tetragonal Al1 Ba1 Pd1 Si2 (space group I-4m2) by hybrid DFT (HSE06) => DOS near E_F (about ±0.2 eV) 0.238 states/eV per atom
monoclinic Al4 As5 In3 P2 (space group Cm) by hybrid DFT (HSE06) => ΔH_f -0.51 eV/atom
monoclinic O1 Rb2 S2 Zn2 (space group C2/m), V(O)[0] center, 28-atom cell by HISS => calculated maximum gap around the Fermi energy 3.273 eV, calculated HOMO-LUMO energy gap ΔE_HL 3.273 eV
rhombohedral Al4 Ir1 Ni2 Ru1 (space group R-3m) by r²SCAN-L => DOS near E_F (about ±0.4 eV) 0.478 states/eV per atom